Q: What does RPBE-D3(0) on r2SCAN+rVV10 geometries give for one HF molecule on free-standing monolayer h-BN with a 16-atom hole (four rings, fused as in pyrene) whose 10 rim atoms each carry one H (the relaxed defect's two sides differ, and one is called the upper) (remark: r2SCAN+rVV10 missed its lab check on the few such cases measured; partly strain, at r2SCAN+rVV10's lattice constant)?
A: The barrier to pass through the sheet from its deepest physisorption well is 0.058 eV.